Simulation summary

gas-phase ligand exchange Ir(EtCp)(cod) + AlH3 → IrH(cod) + AlH2(EtCp), cod: 1,5-cyclooctadiene / r2SCAN-D4 on a saddle from the learned potential OrbMol-v2 (remark: not checked against measurements; DFT didn't confirm this saddle) / electronic energy of the transition state for step 2 of 2 on the singlet pathway relative to the separated reactants: -89.6 kJ mol⁻¹
clean Ge(001)-2×1, reaction Si3H8(g) → SiH(SiH3)2* + H* (dissociative adsorption; SiH(SiH3)2 goes to the Sn atom and H to the Ge atom) at the two atoms of one dimer (bare Ge and bare Sn), 2.56 nm² cell / r2SCAN+rVV10 (remark: the saddle covers only part of the step) / TS distance between the Si and Sn atoms that become bonded: 3.34 angstrom / TS distance between the H and Ge atoms that become bonded: 1.61 angstrom / transition-state interatomic distance of the Si–H bond broken in the reaction: 1.99 angstrom / lower limit of the transition-state imaginary frequency: 245 cm⁻¹
bare a-Al2O3, surface Al atom (bonded to 3 O, and to Br of the adsorbate; 0.1 Å below the adsorbate-free surface's top heavy atom) beside reacted HBr (split into Br (on Al) and H (on O)), coverage 0.90 per nm² / PBEsol ΔSCF on r2SCAN+rVV10 geometries (remark: its lab check passed, but had no case like this; one small patch, and a learned potential made the glass; other products may be lower) / Al 2p3/2 core-level shift with respect to the substrate line: -0.06 eV
Pt on P's site in free-standing monolayer phosphorene / r2SCAN+rVV10 with spin–orbit coupling (remark: the same atoms are lower as another defect; such values missed their lab check) / (1+/0) level relative to the valence band maximum: -0.24 eV / (1+/0) level's depth below the conduction band minimum: 1.27 eV / ε(+1/0) vs. vacuum: -5.43 eV / (0/1-) level relative to the valence band maximum: 0.68 eV / (0/1-) level's depth below the conduction band minimum: 0.35 eV / ε(0/-1) vs. vacuum: -4.51 eV
cubic ruthenium aluminide (RuAl) (Pm-3m), K impurity, rich limits set by the pure elements or spontaneous vacancies, ignoring other compounds / RPBE on r2SCAN geometries (remark: the same calculation in r2SCAN missed its lab check; may not be converged with the cell's size; this route is in doubt) / activation energy for Ru-vacancy-mediated diffusion at equilibrium under Ru-rich conditions, referenced to the most stable site: 3.28 eV / equilibrium activation energy Q for diffusion via Ru vacancies in the Al-rich limit, measured from its lowest-energy site: 2.01 eV
antiferrodistortive strontium titanate, Ti-site Co, net spin 3 μB at charge 0 and 4 μB at charge -1, in a metastable form at charge 0 / r2SCAN (remark: a lower electronic state was found; the spin is unsure; depends on the cell's size; may include a distortion of the host itself; such barriers missed their lab check, and real ones can be far lower) / Eb,n (classical, CC diagram, q = 0 before capture): 0.06 eV / electron capture barrier from Marcus theory (initial charge state 0): 0.07 eV / classical hole capture barrier at charge -1 from the configuration coordinate diagram: 0.03 eV / Eb (Marcus), hole capture, q = -1: 0.03 eV
amorphous InZnO_x (In/Zn = 1/5), O vacancy (charge +1; the missing O was bonded to 1 In and 3 Zn; nearest metals Zn at 1.7 Å, Zn at 2.3 Å, Zn at 2.4 Å, In at 2.6 Å and Zn at 3.3 Å) / HSE06 (remark: not checked against measurements; a learned potential made the glass) / energy relative to the average of the states with one more and one fewer electron (positive means this form is never stable): 1.28 eV
chlorine-passivated Si0.5Ge0.5(100)-2×1 surface with a single Cl bonded to every dimer atom, etch step (*Ge)2GeCl2 + HCl(g) → (*Ge)GeCl3 + *GeH (HCl breaking the Ge-Ge back bond; once the site has reacted with 1 HCl), at the Ge that starts bonded to Cl at 2.17, Cl at 2.18, Ge at 2.45 and Ge at 2.46 Å, whose 2.46 Å bond breaks, 1.22 nm² cell / r2SCAN+rVV10 (remark: includes the strain of a crowded layer; one random arrangement of the alloy) / equilibrium length of the product's new Ge-Cl bond: 2.15 angstrom / equilibrium length of the product's new Ge-H bond: 1.53 angstrom